Simulation summary

Within r²SCAN+rVV10//rev-vdW-DF2, the elementary step MoO$_2$Br$_2$* → MoO$_2$Br* + Br* on CO-covered Mo(321) with 7.2 preadsorbed CO per nm² (1.11 nm² cell) (remark: the same calculation in rev-vdW-DF2 missed its lab check on clean surfaces' barriers; the saddle has no imaginary mode on a rigid slab; the layer rearranges into a higher form than its reference, and a lower one may exist; the clean surface's value is doubtful) is found to have a difference in gas-referenced transition-state energy between the covered and clean surfaces (covered − clean) of 2.68 eV.
the Ru(acac)2(CO)$_2$* → Ru(CH$_3$C(O)CHC(CH$_2$)O)(acac)(CO)$_2$* + H* step on ruthenium (10-15) bearing 5.9 adsorbed Si atoms per nm² (1.69 nm² cell, acac: acetylacetonate) was studied in optB88-vdW//rev-vdW-DF2 (remark: the same calculation in rev-vdW-DF2 missed its lab check on clean surfaces' barriers; the clean surface was searched harder than the layer), where its difference in gas-referenced transition-state energy between the covered and clean surfaces (covered − clean) equals 1.50 eV.
Within RPBE//rev-vdW-DF2, the reaction Ir(CH2CHCHCH2)(Cp)* → Ir(CH2CHCHCH2)* + (Cp)* on Ir(211) precovered with 7.7 O per nm² (1.82 nm² cell) (remark: the barrier may be too high, as the path starts above the reactants' lowest state; the clean surface was searched harder than the layer; DFT didn't follow the whole path; the clean surface's value is doubtful) is found to have a difference in gas-referenced transition-state energy between the covered and clean surfaces (covered − clean) of 5.10 eV.
Within RPBE//rev-vdW-DF2, the reaction Co(CH2CHCH2)(CO)3* → Co(CH2CHCH)(CO)3* + H* on Co/Si-terminated CoSi(100) precovered with 6.4 Cl per nm² (1.56 nm² cell) (remark: the barrier may be too high, as the path starts above the reactants' lowest state; the surface itself rearranges; the layer rearranges into a higher form than its reference, and a lower one may exist) is found to have a difference in gas-referenced transition-state energy between the covered and clean surfaces (covered − clean) of 2.62 eV.